crystal  symmetry  method  result  measured
rutile-type silica  -  PET-OMAD-S (machine-learned potential)  elastic stiffness c44 236.2 GPa; ν_VRH 0.209; longitudinal sound speed in the polycrystalline material 11.42 km s⁻¹; transverse wave speed c_T in a polycrystalline solid 6.923 km s⁻¹; Debye temperature Θ_D from the average sound velocity 1145 K  C44 = 252 GPa (stishovite (rutile structure), 298 K), Poisson's ratio = 0.217 (stishovite), longitudinal speed of sound = 11.78 km/s (stishovite, polycrystal, 298 K, ultrasonic interferometry), transverse speed of sound = 7.405 km/s (stishovite, single crystal, 298 K, Hill average from single-crystal constants, Brillouin scattering), Debye temperature = 1217 K (stishovite, 298 K, from elastic constants, from room-temperature elastic moduli)
Y₂CuAu  No. 225  PBEsol  elastic stiffness c44 38.88 GPa; ν_VRH 0.323; longitudinal sound speed in the polycrystalline material 3.989 km s⁻¹; transverse wave speed c_T in a polycrystalline solid 2.041 km s⁻¹; Debye temperature Θ_D from the average sound velocity 245.5 K  -
Cd₂HgZnSe₄  No. 156  Stillinger-Weber (force field)  elastic stiffness c44 22.51 GPa; ν_VRH 0.296; longitudinal sound speed in the polycrystalline material 3.811 km s⁻¹; transverse wave speed c_T in a polycrystalline solid 2.053 km s⁻¹; Debye temperature Θ_D from the average sound velocity 229.1 K  -
NiAlCu₂  No. 119  EAM (force field)  elastic stiffness c44 47.26 GPa; ν_VRH 0.367; longitudinal sound speed in the polycrystalline material 3.916 km s⁻¹; transverse wave speed c_T in a polycrystalline solid 1.793 km s⁻¹; Debye temperature Θ_D from the average sound velocity 256.2 K  -
CuIn₂PSe₂  No. 119  PBEsol  elastic stiffness c44 34.48 GPa; ν_VRH 0.325; longitudinal sound speed in the polycrystalline material 4.243 km s⁻¹; transverse wave speed c_T in a polycrystalline solid 2.159 km s⁻¹; Debye temperature Θ_D from the average sound velocity 247.9 K  -
Cu₃AlS₄  No. 121  MACE-MPA-0 (machine-learned potential)  elastic stiffness c44 37.39 GPa; ν_VRH 0.352; longitudinal sound speed in the polycrystalline material 5.293 km s⁻¹; transverse wave speed c_T in a polycrystalline solid 2.529 km s⁻¹; Debye temperature Θ_D from the average sound velocity 320.7 K  -
LuTi₂TaO₈  No. 119  PET-OMat-S+D3(BJ) (machine-learned potential)  elastic stiffness c44 28.67 GPa; ν_VRH 0.376; longitudinal sound speed in the polycrystalline material 6.381 km s⁻¹; transverse wave speed c_T in a polycrystalline solid 2.847 km s⁻¹; Debye temperature Θ_D from the average sound velocity 415.1 K  -
Nb2FeNiSn2  I-42d  PET-OMat-S (machine-learned potential)  elastic stiffness c44 59.65 GPa; ν_VRH 0.288; longitudinal sound speed in the polycrystalline material 5.422 km s⁻¹; transverse wave speed c_T in a polycrystalline solid 2.960 km s⁻¹; Debye temperature Θ_D from the average sound velocity 375.5 K  -
AlB2-type ScZn₂  -  MACE-MPA-0 (machine-learned potential)  elastic stiffness c44 41.84 GPa; ν_VRH 0.228; longitudinal sound speed in the polycrystalline material 4.977 km s⁻¹; transverse wave speed c_T in a polycrystalline solid 2.955 km s⁻¹; Debye temperature Θ_D from the average sound velocity 375.2 K  -
TiSi2C3  P3m1  PET-OMAD-S (machine-learned potential)  elastic stiffness c44 43.75 GPa; ν_VRH 0.302  -
Zr2Pt2AlSb  I-42d  PET-OMat-S (machine-learned potential)  elastic stiffness c44 69.64 GPa; ν_VRH 0.296; longitudinal sound speed in the polycrystalline material 4.864 km s⁻¹; transverse wave speed c_T in a polycrystalline solid 2.619 km s⁻¹; Debye temperature Θ_D from the average sound velocity 315.4 K  -
aluminum antimonate  No. 82  MACE-MPA-0 (machine-learned potential)  elastic stiffness c44 10.67 GPa; ν_VRH 0.220; longitudinal sound speed in the polycrystalline material 3.329 km s⁻¹; transverse wave speed c_T in a polycrystalline solid 1.995 km s⁻¹; Debye temperature Θ_D from the average sound velocity 244.2 K  -
SnGeSSe₃  No. 156  PET-OMat-S+D3(BJ) (machine-learned potential)  elastic stiffness c44 9.04 GPa; ν_VRH 0.301  -
Li₂BaTiO₄  No. 121  SevenNet-l3i5 (machine-learned potential)  elastic stiffness c44 23.70 GPa; ν_VRH 0.313; longitudinal sound speed in the polycrystalline material 5.202 km s⁻¹; transverse wave speed c_T in a polycrystalline solid 2.716 km s⁻¹; Debye temperature Θ_D from the average sound velocity 377.7 K  -
Ag₂RuBr₆  No. 148  rVV10  elastic stiffness c44 9.06 GPa; maximum spin magnetic moment on a single atom 1.077 μ_B; ν_VRH 0.329  -
AgCu2I4  I-4  PET-OMat-S (machine-learned potential)  elastic stiffness c44 9.12 GPa; ν_VRH 0.326; longitudinal sound speed in the polycrystalline material 2.173 km s⁻¹; transverse wave speed c_T in a polycrystalline solid 1.105 km s⁻¹; Debye temperature Θ_D from the average sound velocity 114.8 K  -